Computed values

TiN (space group No. 225), cleavage along the (210) plane, separated between two adjacent mixed Ti–N layers, originally 0.95 Å apart by r2SCAN meta-GGA (remark: r2SCAN probably overstates the clean faces' magnetism) -> rigid-body separation energy E_sep at a crack opening of 0.15 Å 0.209 J m⁻², rigid-body separation energy E_sep at a crack opening of 0.3 Å 0.691 J m⁻², rigid-body separation energy E_sep at a crack opening of 0.45 Å 1.284 J m⁻², rigid-body separation energy E_sep at a crack opening of 0.49 Å 1.448 J m⁻², rigid-body separation energy E_sep at a crack opening of 0.6 Å 1.896 J m⁻², rigid-body separation energy E_sep at a crack opening of 0.8 Å 2.653 J m⁻²
AlN (space group No. 186), decohesion at a (10-10) layer of interstitial helium atoms, WZ phase, He coverage of the plane 1.62 nm⁻² = 1 per 4 primitive surface cells, cell charge q = 0, interlayer distance at the cut 1.79 Å, both surfaces Al–N terminated by r2SCAN meta-GGA -> ideal work of separation (rigid, fully separated) 5.803 J m⁻²
Co (space group No. 194), cleavage along the (0001) plane, fracture between adjacent planes of atoms initially 1.98 Å apart by DFT (PBEsol) -> rigid-body separation energy E_sep at a crack opening of 1.05 Å 3.091 J m⁻², rigid-body separation energy E_sep at a crack opening of 1.4 Å 3.876 J m⁻², rigid-body separation energy E_sep at a crack opening of 1.9 Å 4.554 J m⁻², rigid-body separation energy E_sep at a crack opening of 2.6 Å 4.974 J m⁻², rigid-body separation energy E_sep at a crack opening of 3.6 Å 5.128 J m⁻², ideal work of separation (rigid, fully separated) 5.153 J m⁻²
Al (space group No. 225), decohesion at a (111) layer of interstitial nitrogen atoms, 3.63 N atoms/nm² (1 per 4 primitive surface cells), charge-neutral supercell, cleaved between atomic layers 2.30 Å apart by r2SCAN meta-GGA -> rigid-body separation energy E_sep at a crack opening of 0.25 Å 0.199 J m⁻², rigid-body separation energy E_sep at a crack opening of 0.38 Å 0.381 J m⁻², rigid-body separation energy E_sep at a crack opening of 0.45 Å 0.481 J m⁻², rigid-body separation energy E_sep at a crack opening of 0.65 Å 0.748 J m⁻², rigid-body separation energy E_sep at a crack opening of 0.9 Å 1.014 J m⁻², rigid-body separation energy E_sep at a crack opening of 1.4 Å 1.338 J m⁻²
Ru (space group No. 194), (0001) cleavage with Li replacing Ru atoms at the fracture plane, 3.95 Li atoms/nm² (1 per 4 primitive surface cells), charge-neutral supercell, cleaved between atomic layers 2.13 Å apart by r2SCAN meta-GGA -> rigid-body separation energy E_sep at a crack opening of 0.25 Å 0.410 J m⁻², rigid-body separation energy E_sep at a crack opening of 0.45 Å 1.033 J m⁻², rigid-body separation energy E_sep at a crack opening of 0.54 Å 1.336 J m⁻², rigid-body separation energy E_sep at a crack opening of 0.65 Å 1.706 J m⁻², rigid-body separation energy E_sep at a crack opening of 0.9 Å 2.497 J m⁻², rigid-body separation energy E_sep at a crack opening of 1.4 Å 3.706 J m⁻²
Si (space group No. 227), decohesion at a (111) layer of interstitial helium atoms, 1.95 He atoms/nm² (1 per 4 primitive surface cells), charge-neutral supercell, cleaved between atomic layers 2.36 Å apart by r2SCAN meta-GGA -> rigid-body separation energy E_sep at a crack opening of 2.2 Å 2.877 J m⁻², ideal work of separation (rigid, fully separated) 3.006 J m⁻²
In (space group No. 139), cleavage along the (001) plane, body-centred tetragonal structure, cut between atomic planes 2.52 Å apart by r2SCAN meta-GGA (remark: in r2SCAN the structure is unstable, or nearly so, even before it's strained) -> rigid-body separation energy E_sep at a crack opening of 1.05 Å 0.323 J m⁻², rigid-body separation energy E_sep at a crack opening of 1.4 Å 0.432 J m⁻², rigid-body separation energy E_sep at a crack opening of 1.9 Å 0.548 J m⁻², rigid-body separation energy E_sep at a crack opening of 2.6 Å 0.642 J m⁻², rigid-body separation energy E_sep at a crack opening of 3.6 Å 0.695 J m⁻², ideal work of separation (rigid, fully separated) 0.714 J m⁻²
MoSi2 (space group No. 139), cleavage along the (100) plane, C11b-type, cleavage between two mixed Mo–Si planes spaced 1.60 Å apart by r2SCAN meta-GGA -> rigid-body separation energy E_sep at a crack opening of 1.4 Å 4.418 J m⁻², rigid-body separation energy E_sep at a crack opening of 1.9 Å 5.120 J m⁻², rigid-body separation energy E_sep at a crack opening of 2.6 Å 5.592 J m⁻², rigid-body separation energy E_sep at a crack opening of 3.6 Å 5.844 J m⁻², ideal work of separation (rigid, fully separated) 5.937 J m⁻²